Computed values

DFT-PBEsol gives the band of the rock of CH3 bonded to Al and Rh (the lower in wavenumber of 2 such; one mode per cell) at the reacting site before the step Cl* + AlMe2* → AlMe2Cl (earlier: AlMe2Cl monomer dissociates at its bond to Cl) on Rh(111) (clean) (1.0 nm² cell) (remark: not checked against measurements) an infrared intensity (per cell, field normal to the surface) of 1.5 km/mol.
CCSD(T)//ωB97X-D3(BJ) predicts that the gas-phase formation of ReHF₅ and BH₂F from ReF₆ and BH₃ via ligand exchange (remark: not checked against measurements; strong spin-orbit coupling is left out; its basis overbinds saddles with such heavy atoms, so the barrier is probably too low) has a transition-state enthalpy at 298 K (relative to the separated reactants, doublet path, step 2 of 2) of -44.6 kJ/mol.
PBEsol ΔSCF on r2SCAN+rVV10 geometries gives a Si atom (in ClH2Si; bonded to 2 H and Cl, and to Pt of the surface) of the adsorbed product of the step SiH2Cl2 → SiH2Cl* + Cl* on Pt(111) (clean surface) (coverage 0.94 per nm²) (remark: not checked against measurements; the program warned about the relaxation's electronic state; the product may have lower forms) a core-level Si 2p3/2 binding-energy shift (relative to Si bonded to 2 H and 2 Cl in gaseous SiH2Cl2, after adding the adsorbate-free surface's work function) of -2.75 eV.
DFT-PBEsol gives the band of the antisymmetric Hf-Cl stretch of Cl bonded to Hf (one mode per cell) at the reacting site after the step Zr-O-H* + HfCl4 → Zr-O-HfCl3* + HCl (earlier: ZrCl4 binds at O-H and loses Cl as HCl, then H2O replaces the grafted group's Cl with OH, releasing HCl (three times)) on α-cristobalite SiO₂(101) with a single-silanol density of 4.9 nm⁻² (1.6 nm² cell) (remark: not checked against measurements; the product may have lower forms; less sure, as it couples to atoms that were held; rough, from few k-points) an infrared intensity (per cell, summed over both in-plane directions) of 91 km/mol.
DD-r2SCAN gives a palladium substitutional in diamond-cubic Ge [No. 227] (in its lowest form at each charge) a relaxation volume (charge +1, Fermi level at the valence band top) of -0.2 Å³, a relaxation volume (charge +1, Fermi level at the conduction band bottom) of 7.5 Å³, a slope of the formation energy with tensile biaxial strain in the (001) plane (charge +1, Fermi level at the valence band top, minimum over orientations) of -34 meV/%, a slope of the formation energy with tensile biaxial strain in the (001) plane (charge +1, Fermi level at the valence band top, maximum over orientations) of 26 meV/%, a slope of the formation energy with tensile strain under uniaxial stress along [110] (charge +1, Fermi level at the valence band top, minimum over orientations) of -60 meV/% and a slope of the formation energy with tensile strain under uniaxial stress along [110] (charge +1, Fermi level at the valence band top, maximum over orientations) of 26 meV/%.
HSE06 on r2SCAN geometries gives an In atom (bonded to 6 O; 3.69 Å from the defect) at an O vacancy holding two H (charge 0; as two H on metals; the missing O was bonded to 3 In and 1 Zn; nearest metals In at 2.0 Å, In at 2.1 Å, Zn at 2.5 Å, In at 2.6 Å and Zn at 3.2 Å) in amorphous multicomponent oxide with In, Ga and Zn cations in a mole ratio of 2:1:3 (remark: such values missed their lab check, which had only other elements; a learned potential made the glass; the sign means little, as η is near 1) a quadrupole coupling C_Q of ¹¹⁵In of -193 MHz.
RPBE//rev-vdW-DF2 predicts that the reaction Ir(CH2CHCHCH2)(Cp)* + H* → Ir(CH2CHCHCH2)* + CpH* on Ir(100) (remark: the path may rise further; only an estimate, as no saddle converged) has an activation barrier from the separately adsorbed reactants of 0.66 eV.
r2SCAN-D4/SMD//B3LYP-D4 predicts that the aqueous TaO(OH)₂-OTaO(OH)₂ + HF reaction (Ta–O cleavage, Ta₂O₅ cluster model) (3 further explicit waters, etchant at 1 mol/L, a path on which the metal first binds the new group) (remark: this method missed its lab check; the change with temperature is unreliable; the metal has fewer neighbors than in many solids, so may react far more easily than its film; the metal may hold too few waters; ωB97M-V's barriers on metals are below measured ones; forms with a further bridge, which can be much lower, were left out) has a log10 of the Eyring rate per bond in s⁻¹ (80 °C, 1 mol/L of etchant) of 3.3.